Calculated properties

Calculations on the reaction CpH* → (Cp)* + H* on Al/Ru-terminated RuAl(110) with rev-vdW-DF2 yield a breaking C-H bond distance at the TS of 1.48 Å, a magnitude of the imaginary frequency at the transition state in the rigid-slab approximation of 711 cm-1, a total net Bader charge of the adsorbed species in the TS geometry of -0.77 e and a ZPE(TS) − ZPE(reactant state) of -0.14 eV. With r2SCAN+rVV10, we obtain for a gain peak (mostly the C-H stretch of CH3 bonded to C) in the infrared difference spectrum (after less before, reacting groups only, field normal to the surface, 20 cm-1 line width) of the step Pt(MeCp)Me3 → Pt(MeCp)Me2* + Me* on adsorbate-free Ir(111) (1.0 nm² cell) (remark: not checked against measurements; other bonds also changed, which the equation doesn't show; the product may have lower forms) an IR intensity gained per cell (single-line equivalent at equal height) of 4.1 km/mol. Calculations on one impact of a neutral 25 eV H atom on initially bare Si(100), with buckled dimers (p(2×2)), after adding 13.5 F per nm² (incident along the normal, on a line that passes 0.72 Å from F 1.0 Å above the top and 1.81 Å from Si 0.2 Å below the top, slab at 0 K, depths below the host's highest atom, negative above it) with r2SCAN molecular dynamics (remark: one trajectory, not a mean) yield a distance of the incident particle from the nearest target atom 44.7 fs into the simulation of 3.02 Å. With RPBE//rev-vdW-DF2, we obtain for the reaction Al(Me-amd)I2* → AlI2* + Me-amd* on Al/Cu-terminated θ-CuAl2(101) (Me-amd: N,N'-dimethylacetamidinate) (remark: this method puts whole depositions too far uphill) a reaction energy for separately adsorbed reactants and products of 0.13 eV.